compound & space group & case & functional & remark & result \\
\hline
(11-20)-oriented Cd2ZnS2Te surface & P3m1, No. 156 & 8.3 Å film & DFT-r2SCAN & - & surface energy σ 0.20 J/m2 \\
MgPd5Al4 & P4/mmm, No. 123 & - & r2SCAN+SOC & - & calculated bandgap energy 0.00 eV \\
Sr4SbP2 & I-42d, No. 122 & In_Sb center, 1 in 4 & DFT-HSE06 & - & density of electronic states g(E) within roughly 0.4 eV on either side of the Fermi level 0.117 states/eV per atom \\
SnGe8Si3 & P1, No. 1 & Ga_Ge center (site 6 of 8), 1 in 16 & DFT-r2SCAN & - & cell length a 4.003 Å; lattice parameter b 6.979 Å; cell parameter along the c axis 10.67 Å; average of the 4 shortest interatomic distances from the doping site 2.422 Å; change in average atomic volume 0.069 % \\
In3SeF7 & - & Br_F center (site 1 of 3) in a sheet, 1 in 21 & HISS & doubtful & ionization potential (IP) 8.77 eV \\
CaSn2Sb2 & P21/m, No. 11 & - & DFT-PBEsol & doubtful & density of electronic states g(E) within roughly 0.4 eV on either side of the Fermi level 0.451 states/eV per atom \\
PrBi2O4Br & P4/mmm, No. 123 & O_i[0] center, 32-atom cell & HSEsol & - & largest atomic spin magnetic moment 1.804 μB \\
ordered Ta0.25Nb0.75C & Pm-3m, No. 221 & Vac_Nb[0] center, 32-atom cell & DFT-r2SCAN & - & density of electronic states g(E) within roughly 0.4 eV on either side of the Fermi level 0.329 states/eV per atom \\
HfCoSi & P4/nmm, No. 129 & - & DFT (LDA) & - & density of electronic states g(E) within roughly 0.4 eV on either side of the Fermi level 0.700 states/eV per atom \\
Hf4FePt & P4/mcc, No. 124 & - & DFT-HSE06 & - & calculated bandgap energy 0.00 eV \\
La3PdGa3Ge2 & P-62m, No. 189 & Bi_Ge center, 25% Bi & DFT-r2SCAN & - & density of electronic states g(E) within roughly 0.4 eV on either side of the Fermi level 0.458 states/eV per atom \\
SrNi2Si & Pmmn, No. 59 & - & PBEsol+DMFT & - & largest local d moment surviving at long times in the paramagnet 0.031 μB; maximum equal-time d-shell moment 0.935 μB; QP mass enhancement 1.181 \\
(101)-oriented AgBiOSe surface & P4/nmm, No. 129 & 3.7 Å film & r2SCAN+D3(BJ)-ATM & - & surface energy σ 0.60 J/m2 \\
ordered In0.25Ga0.75S & R3m, No. 160 & - & HSE06+D3(BJ) & - & calculated largest gap near EF 2.087 eV; calculated E_LUMO − E_HOMO 2.087 eV \\
Ta2O5 & Cmmm & F substituting for O (site 2 of 3), 5% F & DFT-r2SCAN & doubtful & net spin magnetic moment per cell 0.292 μB; largest atomic spin magnetic moment 0.100 μB \\
strontium tin oxide & Imma, No. 74 & Rb_Sr center, 1 in 6 & DFT (LDA) & - & ΔE_sub 5.05 eV \\
Pd3Ni & P63/mmc & - & PET-OMat-S (machine-learned potential) & - & volume per atom 14.3 Å³ per atom \\
Ta3Al2 & P4/mbm & - & PET-OMAD-S (machine-learned potential) & - & compression modulus 170 GPa \\
LaBiO2Te & I4mm, No. 107 & - & DFT-PBEsol & - & volume per atom 20.6 Å³ per atom \\
ordered ZnS0.5Se0.5 & Cm, No. 8 & Se_i[0] center, 24-atom cell, from the pure elements & WC & doubtful: it includes the strain energy of another functional's geometry & ΔEf 2.65 eV \\
IrRh6Zn & P4/mmm, No. 123 & Ag_Rh center (next to 4 Ir and 8 Rh), 1 in 24 & r2SCAN+SOC & - & density of electronic states g(E) within roughly 0.4 eV on either side of the Fermi level 0.983 states/eV per atom \\
Ni4Bi2Sb2As3P & P1, No. 1 & - & DFT-PBEsol & - & density of electronic states g(E) within roughly 0.4 eV on either side of the Fermi level 0.436 states/eV per atom; excess enthalpy over a mechanical mixture of P21 Ni2BiSbAs2 and P21 Ni2BiSbP2 0.248 meV atom⁻¹ \\
(111)-oriented L1₂-ordered Pd3Ag surface & - & 6.8 Å film & vdW-DF-cx & - & calculated bandgap energy 0.00 eV \\
calcium zirconium oxide & - & (010)-oriented slab, about 10 Å thick (on the ordered crystal's own axes) & DFT-PBEsol & - & cell length a 3.159 Å; lattice parameter b 7.622 Å; mean NN distance 2.102 Å; thickness between the outermost atoms 9.257 Å \\